Computed values

| crystal | symmetry | theory | CBM effective mass [m0] |
|---|---|---|---|
| YAlN2 | Pna21 | r2SCAN meta-GGA | 0.83 |